First-principles data

With r2SCAN+rVV10, we obtain for the reaction Hf(NEtMe)4 → Hf(NEtMe)3* + NEtMe* (opening one of the surface's Si-O bonds; Hf(NEtMe)4 = tetrakis(ethylmethylamido)hafnium) on amorphous SiO2 bearing 4.1 fluorine atoms per square nanometer (1.45 nm² periodic slab model) (remark: one patch of a glass that a learned potential made; the slab has a lower form) a Bader partial charge on the reacting Si atom in the transition-state structure of 3.30 e, a Bader partial charge on the reacting O atom in the transition-state structure of -1.58 e, a Bader partial charge on the reacting Hf atom in the transition-state structure of 2.46 e and a Bader partial charge on the reacting N atom in the transition-state structure of -1.50 e.
Calculations on the reaction Ru(tmm)(CO)3 → Ru(tmm)(CO)2* + CO* (Ru(tmm)(CO)3 = tricarbonyl(trimethylenemethane)ruthenium) at a full inhibitor layer of 1,3-diisopropylimidazol-2-ylidene (bound by IiPr → C9H15N2* + ½ H2; 1.9 per nm²) on bare (0001) face of ruthenium (1.57 nm² periodic slab model) with rev-vdW-DF2//r2SCAN+rVV10 (remark: not checked against measurements; a spectator ligand has slipped on or left its metal; the inhibitors move aside, over an unknown barrier) yield a reaction energy from the separated reactants to the adsorbed products of 0.26 eV.
Calculations on the reaction [C4H7O2]* + HfCp(NMe2)3 → NMe2* + [C4H7O2]Hf(C5H5)(NMe2)2* (HfCp(NMe2)3 = (cyclopentadienyl)tris(dimethylamido)hafnium) at a full inhibitor layer of butanoic acid (bound by nPrCOOH → C4H7O2* + ½ H2; 6.1 per nm²), less one molecule per cell, on bare (111) face of copper (1.48 nm² periodic slab model) with optB88-vdW//r2SCAN+rVV10 (remark: not checked against measurements; a structure isn't fully relaxed; a surface atom is drawn up, over an unknown barrier; from a constrained structure, not a true saddle) yield an apparent activation energy relative to the separated reactants of 2.83 eV and a surface reaction barrier starting from the adsorbed state of 3.67 eV.
Calculations on the reaction Ru(tmm)(CO)3 → Ru(tmm)(CO)2* + CO (Ru(tmm)(CO)3 = tricarbonyl(trimethylenemethane)ruthenium) at a full inhibitor layer of bis(dimethylamino)dimethylsilane (bound by SiMe2(NMe2)2 + H* → SiC4H12N* + C2H7N; 2.0 per nm²) on amorphous MoO3 with 4.1 OH per nm² (a model of molybdenum's native oxide) (1.46 nm² cell, gas at 10 Pa) with transition-state theory on r2SCAN+rVV10 (remark: not checked against measurements; a structure isn't fully relaxed; from a constrained structure, not a true saddle; one patch of a glass that a learned potential made; with estimated vibrations) yield a log10 of the net turnover frequency in s⁻¹ at 150 °C, neglecting competing reactions of -16.7, a log10 of the net turnover frequency in s⁻¹ at 250 °C, neglecting competing reactions of -13.4 and a log10 of the net turnover frequency in s⁻¹ at 350 °C, neglecting competing reactions of -11.2.
Calculations on the reaction Si3H8 → SiH2(SiH3)* + SiH3* on amorphous HfO2 with 6.7 OH per 100 Å² of surface (1.19 nm² supercell, gas pressure 10 Pa) with transition-state theory on ωB97M-V//r2SCAN+rVV10 (remark: r2SCAN+rVV10 missed its lab check on sticking probabilities; a higher saddle may lie on the way; a lower path may exist; one patch of a glass that a learned potential made; other bonds change too; with estimated vibrations) yield a decadic logarithm of the rate coefficient in s⁻¹ for reaction out of the adsorbed state at 250 °C of -0.5.
Calculations on bis(ethylcyclopentadienyl)ruthenium adsorbed on a full inhibitor layer of iodoethane (bound by EtI → C2H5* + I*; 1.7 per nm²), less one molecule per cell, on bare TiN(100) (1.78 nm² cell) with transition-state theory on rev-vdW-DF2//r2SCAN+rVV10 (remark: not checked against measurements; with estimated vibrations) yield an Arrhenius activation energy of molecular desorption at 250 °C of 1.23 eV, a 150 °C rate constant for desorption as the intact molecule, as log10(k/s⁻¹) of 3.6, a 250 °C rate constant for desorption as the intact molecule, as log10(k/s⁻¹) of 6.4 and a 350 °C rate constant for desorption as the intact molecule, as log10(k/s⁻¹) of 8.3.
With r2SCAN+rVV10, we obtain for the reaction Ti(NMe2)4 → Ti(NMe2)3* + NMe2* (Ti(NMe2)4 = tetrakis(dimethylamido)titanium) on disordered RuO2 on Ru(0001) with an OH density of 3.8 nm⁻² (ruthenium native-oxide model) (1.57 nm² periodic slab model) (remark: not checked against measurements; one patch of a glass that a learned potential made; other bonds change too) a reaction energy to the adsorbed products relative to the separated reactants (annealed surface) of -2.72 eV.
With transition-state theory on optB88-vdW//r2SCAN+rVV10, we obtain for the reaction MoO2(acac)2 → MoO(acac)2* + O* (MoO2(acac)2 = bis(acetylacetonato)dioxomolybdenum) on bare Pt(111) (1.67 nm² cell, gas at 10 Pa) (remark: r2SCAN+rVV10 missed its lab check on sticking probabilities; a higher saddle may lie on the way; an unconfirmed saddle; its electronic state is in doubt; the product can fall back, so it assumes a further step that takes 1 s; with estimated vibrations) a log10 of the net turnover frequency in s⁻¹ at 150 °C, neglecting competing reactions of -2.8, a log10 of the net turnover frequency in s⁻¹ at 250 °C, neglecting competing reactions of -4.6, a log10 of the net turnover frequency in s⁻¹ at 350 °C, neglecting competing reactions of -6.7 and a log10 of the net turnover frequency in s⁻¹ at 450 °C, neglecting competing reactions of -8.1.
Calculations on the reaction [C5H7O2]* + MoCl5 → Cl* + [C5H7O2]MoCl4* at a full inhibitor layer of acetylacetone (enol) (bound by Hacac + OH* → C5H7O2* + H2O; 3.6 per nm²), less one molecule per cell, on amorphous Al2O3 with 7.2 OH per nm² (1.11 nm² cell, gas at 10 Pa) with transition-state theory on rev-vdW-DF2//r2SCAN+rVV10 (remark: not checked against measurements; an unconfirmed saddle; one patch of a glass that a learned potential made; the slab has a lower form; with estimated vibrations) yield a decadic logarithm of the rate coefficient in s⁻¹ for reaction out of the adsorbed state at 400 °C of 0.6.
Calculations on MoCl5 adsorbed on 4H-SiC(0001), with one H on each top Si atom (0.98 nm² cell) with r2SCAN+rVV10 (remark: not checked against measurements; on the hexagonally stacked one of this polytype's two terraces) yield a molecular ΔE_ads (negative for binding) of -0.36 eV.
With transition-state theory on rev-vdW-DF2//r2SCAN+rVV10, we obtain for the reaction [C4H9S]* + Ru(tmm)(CO)3 → [C4H9S]Ru(tmm)(CO)2* + CO (Ru(tmm)(CO)3 = tricarbonyl(trimethylenemethane)ruthenium) at a full inhibitor layer of butanethiol (bound by BuSH + NH2* → C4H9S* + NH3; 3.4 per nm²), less one molecule per cell, on silicon (100)-(2×1) surface in which every dimer carries one NH2 group and one hydrogen atom (NH2 always on the same side of the row) (1.18 nm² supercell, gas pressure 10 Pa) (remark: not checked against measurements; an unconfirmed saddle; with estimated vibrations) an activation energy for reaction out of the adsorbed state from the Arrhenius equation at 250 °C of 1.84 eV, a decadic logarithm of the rate coefficient in s⁻¹ for reaction out of the adsorbed state at 250 °C of -4.1, a log10 of the back-reaction rate constant in s⁻¹ at 250 °C of 9.1 and a log10 of the fraction of impinging molecules that react at 250 °C of -17.4.
Calculations on tris(methylcyclopentadienyl)yttrium adsorbed on amorphous Si3N4 with 4.3 NH2 and 4.3 NH per nm² (1.16 nm² cell) with ωB97M-V//r2SCAN+rVV10 (remark: not checked against measurements; one patch of a glass that a learned potential made; the reference surface relaxed to a lower form; the slab has a lower form) yield a molecular ΔE_ads (negative for binding) of -1.63 eV.
With transition-state theory on rev-vdW-DF2//r2SCAN+rVV10, we obtain for the reaction Ru(chd)(CO)2* + H2 → RuH(CO)2(chd·H)* on hydroxylated monoclinic ZrO2(-111), with 4.5 bridging OH per nm², carrying the product of Ru(chd)(CO)3 → Ru(chd)(CO)2* + CO (1.33 nm² supercell, gas pressure 10 Pa) (remark: not checked against measurements; other bonds change too; the adsorbed and transition states count from slightly different forms of the surface; the path runs on past a lower product; the product can fall back, so it assumes a further step that takes 1 s; the reference surface relaxed to a lower form; the saddle may be that of another motion; with estimated vibrations) a log10 of the net turnover frequency in s⁻¹ at 150 °C, neglecting competing reactions of -17.8, a log10 of the net turnover frequency in s⁻¹ at 250 °C, neglecting competing reactions of -16.2, a log10 of the net turnover frequency in s⁻¹ at 350 °C, neglecting competing reactions of -15.2 and a log10 of the net turnover frequency in s⁻¹ at 450 °C, neglecting competing reactions of -14.5.
Calculations on MoCl5 adsorbed on a full inhibitor layer of (dimethylamino)trimethylsilane (bound by SiMe3(NMe2) → SiC3H9* + C2H6N*; 1.2 per nm²), less one molecule per cell, on 0.50 ML O/W(110) in the (2×1) phase (3-fold hollow sites) (1.70 nm² periodic slab model) with optB88-vdW//r2SCAN+rVV10 (remark: not checked against measurements) yield a molecular ΔE_ads (negative for binding) of -3.05 eV.
With r2SCAN+rVV10, we obtain for (dimethylamino)trimethylsilane adsorbed on bare (111) face of rhodium (0.99 nm² periodic slab model) (remark: r2SCAN+rVV10's magnetism here may be an artefact) a molecular ΔE_ads (negative for binding) of -1.53 eV.
Calculations on the reaction MoOF4 → MoOF3* + F* on bare cubic TaN(100), distorted (1.54 nm² cell) with RPBE//r2SCAN+rVV10 (remark: not checked against measurements; its electronic state is in doubt; the ideal slab's distortion is peculiar to this cell) yield a reaction energy from the separated reactants to the adsorbed products of -4.37 eV.
Calculations on the reaction Hf(NMe2)4 → Hf(NMe2)3* + NMe2* (Hf(NMe2)4 = tetrakis(dimethylamido)hafnium) on bare tetragonal W2N(001) in the β-Mo2N structure (1.46 nm² supercell, gas pressure 10 Pa) with transition-state theory on rev-vdW-DF2//r2SCAN+rVV10 (remark: this method missed its lab check on sticking probabilities; its electronic state is in doubt; the saddle may be that of another motion; the slab has a lower form; with estimated vibrations) yield a decadic logarithm of the rate coefficient in s⁻¹ for reaction out of the adsorbed state at 250 °C of 8.4.
Calculations on MoO2Cl2 adsorbed on GaN(0001) with every outermost Ga atom capped, 75% by OH and 25% by H2O (1.05 nm² supercell, gas pressure 10 Pa) with transition-state theory on HSE06-D3(BJ)//r2SCAN+rVV10 (remark: not checked against measurements; includes a rearrangement of the surface; the polar slab has an unscreened field; the slab has a lower form) yield a log10 of the equilibrium fractional coverage of the molecular (non-dissociated) precursor state at 250 °C, ignoring its reactions of -0.4.
Calculations on the reaction [C4H11O3Si]H* + MoO2Cl2 → [C4H11O3Si]MoO2Cl* + HCl at a full inhibitor layer of butyltrihydroxysilane (bound by Si(nBu)(OH)3 → SiC4H11O3* + ½ H2; 5.2 per nm²) on bare (110) face of molybdenum (1.54 nm² supercell, gas pressure 10 Pa) with transition-state theory on optB88-vdW//r2SCAN+rVV10 (remark: not checked against measurements; from a constrained structure, not a true saddle; the adsorbed precursor is ionized, so this holds only at about one per cell; the reference layer relaxed to a lower form; the top may be a constrained point on the way into the layer; with estimated vibrations) yield a log10 of the net turnover frequency in s⁻¹ at 250 °C, neglecting competing reactions of -6.7 and a log10 of the net turnover frequency in s⁻¹ at 400 °C, neglecting competing reactions of -5.4.
With rev-vdW-DF2//r2SCAN+rVV10, we obtain for the reaction C6H11* + H2O → C6H12O + H* at a full inhibitor layer of 3-hexyne (bound by hexyne + H* → C6H11*; 2.8 per nm²) on (0001) surface of wurtzite CoO bearing 5.7 bridging OH groups per square nanometre, representing cobalt native oxide (1.40 nm² periodic slab model) (remark: r2SCAN+rVV10 missed its lab check on layers' densities and losses; a higher saddle may lie on the way; a lower path may exist; includes a rearrangement of the surface; this method nearly closes the oxide's gap) a surface reaction barrier starting from the adsorbed state of 1.93 eV.
Calculations on the reaction N-H* + Ru(dmbd)(CO)3 → N-Ru(CO)3(dmbd·H)* (Ru(dmbd)(CO)3 = tricarbonyl(2,3-dimethylbutadiene)ruthenium) on amorphous Si2N2O slab bearing NH2 (1.7 nm⁻²), OH (3.4 nm⁻²) and NH (3.4 nm⁻²) (1.18 nm² supercell, gas pressure 10 Pa) with transition-state theory on ωB97M-V//r2SCAN+rVV10 (remark: r2SCAN+rVV10 missed its lab check on sticking probabilities; a lower path may exist; its edge-sharing tetrahedra may be unusually reactive; one patch of a glass that a learned potential made; the slab has a lower form; with estimated vibrations) yield a decadic logarithm of the rate coefficient in s⁻¹ for reaction out of the adsorbed state at 250 °C of -6.3.
Calculations on H2 adsorbed on a full inhibitor layer of ethanol (bound by EtOH → C2H5O* + H*; 5.1 per nm²) on bare C54-TiSi2(001) slab (1.57 nm² supercell, gas pressure 10 Pa) with transition-state theory on r2SCAN+rVV10 (remark: this method missed its lab check on layers' densities and losses; the reference surface relaxed to a lower form; the slab has a lower form) yield a log10 of the equilibrium fractional coverage of the molecular (non-dissociated) precursor state at 250 °C, ignoring its reactions of -6.3.
With RPBE//r2SCAN+rVV10, we obtain for the reaction Hf(OiPr)4 → C12H27HfO4* + H* (by C-H scission; Hf(OiPr)4 = tetraisopropoxohafnium) on bare (0001) face of cobalt (1.47 nm² periodic slab model) (remark: not checked against measurements) a reaction energy from the separated reactants to the adsorbed products of 1.54 eV.
Calculations on the reaction O-H* + MoO2Cl2 → O-MoO2Cl* + HCl at a full inhibitor layer of butylphosphonic acid (bound by BuPO3H2 + OH* → PC4H10O3* + H2O; 1.4 per nm²), less one molecule per cell, on amorphous WO3, OH coverage 4.1 nm⁻² (native WOx model) (1.46 nm² supercell, gas pressure 10 Pa) with transition-state theory on HSE06-D3(BJ)//r2SCAN+rVV10 (remark: not checked against measurements; a lower path may exist; from a constrained structure, not a true saddle; one patch of a glass that a learned potential made; the constraint may raise the top; with estimated vibrations) yield a decadic logarithm of the rate coefficient in s⁻¹ for reaction out of the adsorbed state at 400 °C of 6.8.